* cubic strontium gold antimonide (Sr2AuSb) in Fm-3m: HSE06 computed band gap 0.9 eV